DFT results

Compound; Symmetry; System; Functional; Result
Mg5Rh6P; C2/m; -; HSE; electronic density of states near the Fermi level (within about 0.4 eV) 0.258 states/eV per atom
MgAg2AsS4; I-4; -; r²SCAN; electronic density of states near the Fermi level (within about 0.4 eV) 0.308 states/eV per atom
Ni6InSn; P4/mmm; Co substituting for Ni (next to 2 In, 8 Ni and 2 Sn), 1 in 24; r²SCAN; "electronic density of states near the Fermi level (within about 0.4 eV) 0.721 states/eV per atom; spin polarization ratio near the Fermi energy -40.94 %; total spin magnetic moment of the cell 5.908 Bohr magnetons; largest local magnetic moment (spin contribution) 1.847 Bohr magnetons"
PtRhV6; Pm-3; iron-for-rhodium substitution, site fraction 1/4; GGA-PBEsol; electronic density of states near the Fermi level (within about 0.4 eV) 1.073 states/eV per atom
In2La6N; Fm-3m; arsenic-for-nitrogen substitution, site fraction 1/4; HSE; electronic density of states near the Fermi level (within about 0.4 eV) 0.690 states/eV per atom
CaNiSi3; I4mm; neutral silicon vacancy (5-fold site), supercell size: 25 atoms; GGA-PBEsol; electronic density of states near the Fermi level (within about 0.4 eV) 0.294 states/eV per atom
Ba2LaO9Ti3; P2/m; niobium-for-titanium substitution (site 2 of 2), site fraction 1/6; r2SCAN+D3(BJ); electronic density of states near the Fermi level (within about 0.4 eV) 0.252 states/eV per atom
Co3V; Pm-3m; -; HSE; electronic density of states near the Fermi level (within about 0.4 eV) 0.363 states/eV per atom
B2FeNi3; C2; neutral antisite iron on the nickel sublattice (next to 4 B, 1 Fe and 10 Ni), supercell size: 36 atoms; GGA-PBEsol; "electronic density of states near the Fermi level (within about 0.4 eV) 0.732 states/eV per atom; spin polarization ratio near the Fermi energy -26.85 %; total spin magnetic moment of the cell 14.93 Bohr magnetons; largest local magnetic moment (spin contribution) 1.939 Bohr magnetons"
YNi3Cu9; P-1; Pd substituting for Ni (next to 8 Cu and 2 Ni), 1 in 6; r²SCAN; electronic density of states near the Fermi level (within about 0.4 eV) 0.476 states/eV per atom
TaNbMo2; Pmmm; neutral Ta-on-Mo antisite (next to 4 Mo and 4 Nb), 32-atom cell; GGA-PBEsol; electronic density of states near the Fermi level (within about 0.4 eV) 0.733 states/eV per atom
Cl6LiRb2V; R-3m; -; GGA-PBEsol; "electronic density of states near the Fermi level (within about 0.4 eV) 0.402 states/eV per atom; spin polarization ratio near the Fermi energy 100 %; largest local magnetic moment (spin contribution) 1.804 Bohr magnetons"
Y4GaN3; P63/mmc; neutral Ga-on-Y antisite (6-fold site), 48-atom cell; HSE; electronic density of states near the Fermi level (within about 0.4 eV) 0.197 states/eV per atom
La3Rh9P2; P-3m1; neutral P vacancy, 28-atom cell; GGA-PBEsol; electronic density of states near the Fermi level (within about 0.4 eV) 0.815 states/eV per atom
CuIr2Sc3; P4/mmm; neutral antisite scandium on the iridium sublattice, supercell size: 24 atoms; GGA-PBEsol; electronic density of states near the Fermi level (within about 0.4 eV) 0.640 states/eV per atom
Pd2Ti; I4/mmm; cadmium-for-titanium substitution, 20% Cd doping; GGA-PBEsol; electronic density of states near the Fermi level (within about 0.4 eV) 0.657 states/eV per atom
NbFeB4; P6/mmm; Cr substituting for Fe, 1 in 4; HISS; "electronic density of states near the Fermi level (within about 0.4 eV) 0.158 states/eV per atom; spin polarization ratio near the Fermi energy -6.91 %; total spin magnetic moment of the cell 7.24 Bohr magnetons; largest local magnetic moment (spin contribution) 2.417 Bohr magnetons"
Al6SrZn2; P4/mmm; neutral strontium vacancy, supercell size: 36 atoms; r2SCAN+SOC; electronic density of states near the Fermi level (within about 0.4 eV) 0.393 states/eV per atom
Au6GeMg; P4/mmm; -; GGA-PBEsol; electronic density of states near the Fermi level (within about 0.4 eV) 0.360 states/eV per atom
CoGe2RuY; I-4m2; arsenic-for-germanium substitution, 10% As doping; mBEEF; electronic density of states near the Fermi level (within about 0.4 eV) 0.409 states/eV per atom
Ti4CuAl5; P3m1; Zn substituting for Al (site 4 of 5), 1 in 20; GGA-PBEsol; electronic density of states near the Fermi level (within about 0.4 eV) 0.788 states/eV per atom
AsCaNi4P2; P4/mmm; neutral antisite arsenic on the phosphorus sublattice, supercell size: 32 atoms; GGA-PBEsol; electronic density of states near the Fermi level (within about 0.4 eV) 0.623 states/eV per atom
Cr2MnTi; F-43m; vanadium-for-chromium substitution (next to 4 Cr and 4 Ti), site fraction 1/16; r²SCAN; electronic density of states near the Fermi level (within about 0.4 eV) 0.769 states/eV per atom
MnTiW2; F-43m; chromium-for-manganese substitution, site fraction 1/8; GGA-PBEsol; electronic density of states near the Fermi level (within about 0.4 eV) 0.675 states/eV per atom
AlC3Nb4 MAX phase; -; cadmium-for-aluminum substitution, 16.7% Cd doping; GGA-PBEsol; electronic density of states near the Fermi level (within about 0.4 eV) 0.263 states/eV per atom
Re3S4SnTe4; R3m; bismuth-for-tellurium substitution (next to 2 Re and 1 Sn), site fraction 1/16; rev-vdW-DF2; electronic density of states near the Fermi level (within about 0.4 eV) 0.428 states/eV per atom
CoPt2Zr; I4/mmm; -; r²SCAN; "electronic density of states near the Fermi level (within about 0.4 eV) 0.467 states/eV per atom; spin polarization ratio near the Fermi energy -24.85 %; largest local magnetic moment (spin contribution) 1.874 Bohr magnetons"
TaAu5; Amm2; -; HISS; electronic density of states near the Fermi level (within about 0.4 eV) 0.390 states/eV per atom
Pd4Ru3; C2/m; -; DFT-LDA; electronic density of states near the Fermi level (within about 0.4 eV) 1.235 states/eV per atom
SrRhZnIn; R3m; Ir substituting for Rh, 1 in 8; GGA-PBEsol; electronic density of states near the Fermi level (within about 0.4 eV) 0.554 states/eV per atom
Mg5Pd6Sn; P2/m; zinc-for-palladium substitution (next to 7 Mg, 6 Pd and 1 Sn), site fraction 1/12; HSE; electronic density of states near the Fermi level (within about 0.4 eV) 0.292 states/eV per atom
CdO; Fm-3m; -; AM05; electronic density of states near the Fermi level (within about 0.4 eV) 0.293 states/eV per atom